{"formula": "Lu-substituted wurtzite Al0.67Sc0.33N (16.7% cation-site substitution)", "case": "zero stress, one Al24Sc16Lu8N48 special quasirandom structure (SQS)", "xc": "PBEsol", "remark": "not checked against measurements", "unit-cell parameter a [angstrom]": 3.403, "lattice constant c [angstrom]": 4.897}
{"formula": "quartz (SiO2)", "sg": "P3221, #154", "case": "N–N defect pair (N_O–N_O), charge state +1, total spin 1/2, approximate point group C1", "xc": "r2SCAN on HSE06 geometries", "total spin-up minus spin-down population of the N atoms [electrons]": 0.90, "total spin-up minus spin-down population of the O atoms [electrons]": 0.08, "total spin-up minus spin-down population of the Si atoms [electrons]": 0.02}
{"formula": "interface between two L1_2-Al3Sc(111) slabs with 8.1 interfacial Si atoms per nm²", "case": "bottom to top, close-packed rows parallel, leads twinned", "xc": "PBEsol", "remark": "the same calculation in r2SCAN missed its lab check; an idealized interface; the parted faces rebuild", "interface-stack work of separation, weakest plane [J/m2]": 2.59}
{"formula": "otherwise clean Si(001)-2×1", "case": "band of the Si-H stretch of SiH bonded to three Si (2 modes per cell) at the reacting site before the step H* + H* → H2(g) (at the two atoms of one dimer (Si-H and Si-H)), 2.4 nm² cell", "xc": "rev-vdW-DF2", "⟨d⟩ of the stretching bonds [angstrom]": 1.504}
{"formula": "the reaction Ti(CH3)2* → Ti(CH3)* + CH3* on N/Ti-terminated TiN(100)", "xc": "RPBE//rev-vdW-DF2", "activation energy from the adsorbed reactant [eV]": 1.23}
{"formula": "Ru", "sg": "P63/mmc, #194", "case": "C adatom on the (0001) surface, dense-packed B step with triangular microfacets, non-reconstructed (01-19) vicinal with an A-B-A-B step sequence and 10.5 Å mean step spacing, fcc-site C* at the step, bound to 2 Ru_edge and 1 Ru_terrace, one every 8.1 Å of step", "xc": "PBEsol", "vertical distance above the unrelaxed step edge [angstrom]": 1.03, "in-plane offset Δx from the unrelaxed step edge in the step-down direction [angstrom]": -0.63, "closest C-Ru contact [angstrom]": 1.89}
{"formula": "SiI2OC(CH3)(CHC(CH3)(O))* → acac* + SiI2* on the Si-terminated CoSi2(111) surface", "case": "acac: acetylacetonate", "xc": "r2SCAN+rVV10//rev-vdW-DF2", "remark": "not checked against measurements", "energy change of the surface reaction, each species adsorbed on its own [eV]": 0.64}
{"formula": "the aqueous conversion of [Sn(C2H4O7P2)(H2O)2]²⁻ (distorted seesaw, singlet, ligand bound by 2 phosphoryl O, protonated at alcohol O) to [Sn(C2H4O7P2)]²⁻ (trigonal pyramidal, singlet, ligand bound by 1 alcohol O and 2 phosphoryl O, protonated at phosphoryl O)", "case": "balanced by liquid water; ligand, in any protonation state: 1-hydroxyethane-1,1-diphosphonate", "xc": "PBE0-D3(BJ)/SMD//B3LYP-D4 with no outer waters", "remark": "not checked against measurements", "standard free energy change ΔG° at 25 °C [kJ mol⁻¹]": -15.8}
{"formula": "the gas-phase dissociative ionization e⁻ + AsF2 → AsF + F⁺ + 2 e⁻", "xc": "PBE0-D3(BJ)//ωB97X-D3(BJ)", "remark": "not checked against measurements", "thermodynamic threshold energy at 0 K [eV]": 21.91}
{"formula": "CO adspecies on the Al termination of Al3Ta(110)", "xc": "rev-vdW-DF2", "remark": "this method missed its lab check", "E_ad (negative = bound) [eV]": -0.96, "formation energy relative to CH4(g), H2O(g) and H2(g) [eV]": 1.79}
{"formula": "gas-phase reaction PdCp(allyl) + H2 → PdCpH + propene", "xc": "ωB97M-V//PBE0-D3(BJ)", "remark": "not checked against measurements; oxidative addition wasn't searched", "Δ‡H (one step, 298 K, from separated reactants) [kJ mol⁻¹]": 133.4, "Δ‡G (one step, 298 K, 1 bar, from separated reactants) [kJ mol⁻¹]": 165, "Δ‡G (one step, 500 K, 1 bar, from separated reactants) [kJ mol⁻¹]": 188, "Δ‡G (one step, 700 K, 1 bar, from separated reactants) [kJ mol⁻¹]": 211}
{"formula": "4H-SiC", "sg": "P63mc, #186", "case": "Sn at the C position, 4H polytype, C(h) site, q = +1, 1 unpaired electron, no phonon-carrier scattering, directionally averaged", "xc": "r2SCAN + T-matrix and Boltzmann transport", "remark": "this method missed its lab check on dopants that give free carriers; the defect's scattering is probably a little low; leaves out scattering by the defect's spin or reorientation; rough, as its electronic state depends on the k-points", "defect density required to reduce the lattice thermal conductivity by 10% at 300 K [per cm³]": 9.8e+17, "defect density required to reduce the lattice thermal conductivity by 50% at 300 K [per cm³]": 2.4e+19}
{"formula": "free-standing (101) slab of tetragonal (P42/nmc) ZrO2 with 6 cation layers", "case": "indexed on a 3.6 × 3.6 × 5.2 Å cell, bare, doped with 1 Ti for Zr per 45 Å² cell, dopants in the second cation layer", "xc": "r2SCAN on r2SCAN+rVV10 geometries", "remark": "not checked against measurements", "energy to dissolve rutile TiO2 in the host and precipitate monoclinic ZrO2 [eV per Ti]": 0.158, "Δ(E_vac,near − E_vac,far) on doping (faces near to and far from the dopants) [eV]": 0.01}
{"formula": "amorphous indium gallium zinc oxide with an atomic ratio of In:Ga:Zn = 2:1:2", "case": "O atom (bonded to 2 In and 1 Zn; 3.92 Å from the defect) at interstitial H (charge -1; as H on metal; nearest metals Zn at 1.6 Å, In at 2.0 Å, Zn at 2.8 Å, Zn at 3.5 Å and Zn at 3.6 Å)", "xc": "HSE06 on r2SCAN geometries", "remark": "such values missed their lab check; a learned potential made the glass; usually not the lowest form at this charge", "electric quadrupole coupling constant C_Q of the O-17 nucleus [MHz]": 5.66}
{"formula": "reaction Mo(PhEt)2* → Mo(cyclo[C(CHCH3)CHCHCHCHCH])(PhEt)* + H* on Mo(110) precovered with 4.6 CN per nm²", "case": "1.75 nm² cell, PhEt: ethylbenzene", "xc": "r2SCAN+rVV10//rev-vdW-DF2", "remark": "the same calculation in rev-vdW-DF2 missed its lab check on clean surfaces' barriers; any barrier to entering the layer is left out", "transition-state energy relative to the gas-phase reactant [eV]": -1.48}
{"formula": "parallel bilayer of PtS2 on H-MoTe2 in AbA CaB stacking", "case": "anion positions in capital letters, lowest plane first, strained to remove the lattice mismatch", "xc": "LDA", "remark": "not checked against measurements", "VBM relative to the vacuum level above [eV]": -5.425, "E_CBM − E_vac (top side) [eV]": -4.807}
{"formula": "w-GaN", "case": "stress-free, single domain", "xc": "r2SCAN+rVV10", "remark": "not checked against measurements", "piezoelectric constant e33 [C m⁻²]": 0.79, "piezoelectric constant e31 [C m⁻²]": -0.44, "piezoelectric constant e15 [C m⁻²]": -0.31, "piezoelectric stress constant e31,f of a clamped thin film [C m⁻²]": -0.63}
{"formula": "Pca2_1 ZrO2 (101) slab in vacuum (12 cation layers)", "case": "polar axis along c, 1×2 supercell, 1 O²⁻ transferred from the negative to the positive surface per 74 Å²", "xc": "r2SCAN+rVV10", "remark": "not checked against measurements", "average cation Bader charge in cation layer 7 (counted from the positive polar surface) [e]": 2.68, "average cation Bader charge in cation layer 8 (counted from the positive polar surface) [e]": 2.68, "average cation Bader charge in cation layer 9 (counted from the positive polar surface) [e]": 2.68, "average cation Bader charge in cation layer 10 (counted from the positive polar surface) [e]": 2.68, "average cation Bader charge in cation layer 11 (counted from the positive polar surface) [e]": 2.67, "average cation Bader charge in cation layer 12 (counted from the positive polar surface) [e]": 2.60}
{"formula": "gas-phase dissociative ionization e⁻ + InH2(SMe) → InH2⁺ + SMe + 2 e⁻", "xc": "r2SCAN-D4//ωB97X-D3(BJ)", "remark": "not checked against measurements", "thermodynamic threshold energy at 0 K [eV]": 9.79}
{"formula": "one Cu atom on free-standing monolayer 1H-TaS2 with one S vacancy in the upper face", "case": "at the transition state for passing through", "xc": "rev-vdW-DF2", "sheet distortion energy (E_dist) [eV]": 3.13}
{"formula": "hydroxylated wurtzite ZnO(0001) with 5.6 bridging OH/nm²", "case": "reaction O-ZnEt* → O-ZnH* + CH2=CH2 (β-hydride elimination; following O-H* + ZnEt2 → O-ZnEt* + C2H6; the grafted Zn is bonded to one O and one OH of the surface), periodic surface cell, 1.08 nm²", "xc": "ωB97M-V//r2SCAN+rVV10", "remark": "not checked against measurements; the polar slab has an unscreened field", "energy barrier [eV]": 1.95, "reverse barrier from the adsorbed products [eV]": 0.90}
{"formula": "H2O/Cl⁻ ligand exchange in water ([RhCl5(H2O)]²⁻ → [RhCl6]³⁻)", "xc": "r2SCAN-D4/SMD//B3LYP-D4 with no outer waters", "remark": "the same calculation in ωB97M-V/SMD missed its lab check; the method's mean absolute error on like measurements is 8.8 log units", "common logarithm of the equilibrium binding constant at 25 °C": -2.0}
{"formula": "non-crystalline InGaZnO4 formed by cooling at 3 kelvin per picosecond", "case": "O atom (bonded to 2 In and 1 Ga at 1.85 to 2.19 Å), pristine structure from quench run 1", "xc": "r2SCAN", "remark": "such values missed their lab check; a learned potential made the glass", "electric quadrupole coupling constant C_Q of the O-17 nucleus [MHz]": 3.74, "EFG asymmetry parameter η": 0.52}
{"formula": "gas-phase reaction [AlH3]2 → 2 AlH3", "xc": "a collision-limit estimate on ωB97M-V//PBE0-D3(BJ)", "remark": "not checked against measurements", "log10 k_∞ (s⁻¹), upper bound, 200 °C": 1.4, "log10 k_∞ (s⁻¹), upper bound, 300 °C": 4.1, "log10 k_∞ (s⁻¹), upper bound, 400 °C": 5.9}
{"formula": "N_O in amorphous Ga-Zn oxide (Ga:Zn = 1:5)", "case": "O site, d(O–Zn) = 1.90, 1.95, 1.99, 2.06 Å in the pristine structure", "xc": "HSE06", "remark": "a learned potential made the glass; not checked against measurements, and a related check on crystals missed; the RPA puts such levels lower in energy; one site in one model", "E_c − ε(1−/1+) [eV]": 1.25}
{"formula": "gas-phase dissociation SnH2(NMe2)2 → SnH(NMe2)2 + H", "xc": "PBE0-D3(BJ)//ωB97X-D3(BJ)", "remark": "not checked against measurements", "bond dissociation energy at 0 K [eV]": 2.79}
{"formula": "the reaction Ta(CH3O)(NH3)* → Ta(CH3O)* + NH3* on N-terminated ε-TaN(10-11)", "xc": "rev-vdW-DF2", "tantalum-nitrogen distance in the activated complex (bond being broken) [angstrom]": 3.25, "absolute value of the transition-state imaginary frequency, frozen slab [cm⁻¹]": 59, "transition-state net Bader charge of the adsorbate [e]": 0.79, "zero-point energy correction to the forward activation energy [eV]": -0.03}
{"formula": "Ir(CH2CHCH2)(CH2CCH2)* → Ir(CH2CHCH2)* + CH2CCH2* on Si-terminated IrSi(011) (b < a < c)", "xc": "harmonic transition-state theory on rev-vdW-DF2", "remark": "this method missed its lab check on barriers", "log10(k_1/s⁻¹), forward step, T = 200 °C": 4.2, "log10(k_1/s⁻¹), forward step, T = 300 °C": 5.8, "log10(k_1/s⁻¹), forward step, T = 400 °C": 6.8, "log10(k_rev/s⁻¹) at 300 °C, per site at unit coverages": 7.9}
{"formula": "bare Cu(111)", "case": "reaction HfCl4 → HfCl3* + Cl* at a full inhibitor layer of hexafluoroacetylacetone (enol) (bound by Hhfac → C5HO2F6* + ½ H2; 2.7 per nm²), less one molecule per cell,, 1.48 nm² cell", "xc": "r2SCAN+rVV10", "remark": "the inhibitors move aside, over an unknown barrier", "Bader net atomic charge of the reacting Cu at the saddle point [e]": 0.04, "Bader net atomic charge of the reacting Hf at the saddle point [e]": 2.20, "Bader net atomic charge of the reacting Cl at the saddle point [e]": -0.56}
{"formula": "Ge", "sg": "Fd-3m", "case": "Te on Ge's site at the intrinsic stacking fault on (111), charge 0", "xc": "r2SCAN (VASP)", "remark": "the charge may not stay on the guest", "relaxation volume far from the fault [Å^3]": 23.0}
{"formula": "H2SO4-mediated Si–N bond cleavage in the Si(NH2)3-NHSiH3 cluster model of SiN_x in water", "case": "3 extra explicit H2O, [preassociated etchant] = 1 M, associative mechanism", "xc": "r2SCAN-D4/SMD//B3LYP-D4", "remark": "this method missed its lab check; probably overstates the barrier, as another protonated group would leave first; ωB97M-V's Si-N barriers are far below those from measured etch rates", "overall free-energy barrier ΔG‡ (25 °C, largest climb from the reactants or any earlier minimum) [kJ mol⁻¹]": 55.9, "log10 of the Eyring rate constant per bond (s⁻¹) at 25 °C and 1 M preassociated etchant": 3.0}
{"formula": "gaseous Mo(iPrCp)H2", "case": "name: dihydrido(isopropylcyclopentadienyl)molybdenum", "xc": "binary-encounter-Bethe (BEB) theory on Hartree-Fock orbitals with an ωB97M-V threshold", "remark": "not checked against measurements; Hartree-Fock's electronic state may differ from DFT's", "total electron-impact ionization cross section at the peak [Å²]": 23.7, "electron energy E_max at peak ionization cross section [eV]": 73}